DFT results

* 4H-SiC (P6_3mc), complex formed by a P dopant on a Si site and a C-on-Si antisite (PSi–CSi), on the quasi-cubic site of Si and the quasi-cubic site of Si, net spin 0 μB at charge +1 and 1 μB at charge 0: DD-r²SCAN (remark: one charge is never the lowest (negative U)) configuration-coordinate difference ΔQ between the q = +1 and q = 0 equilibrium geometries 2.77 amu^½ Å, largest atom displacement on changing charge state, +1/0 0.51 Å